DFT results

Pca2_1 Hf₀.₅Zr₀.₅O₂(001) ferroelectric capacitor with CoSi₂(110) top and bottom electrodes in short circuit, 8 cation planes thick, ordered alloy, fluorite-type CoSi2 strained to fit the film, abrupt single-domain model, polarization counted from cubic fluorite, at the interface that the polarization points toward by r2SCAN+rVV10 (remark: not checked against measurements; the film reconstructed here) => interfacial Hf–Si contact density (Hf in the film, Si in the electrode) 8.8 per nm², min. contact length (film Hf to electrode Si) 2.81 Å, mean contact distance between the film's hafnium and the electrode's silicon atoms 3.07 Å, interfacial Hf–Co contact density (Hf in the film, Co in the electrode) 3.8 per nm², min. contact length (film Hf to electrode Co) 3.16 Å, mean contact distance between the film's hafnium and the electrode's cobalt atoms 3.42 Å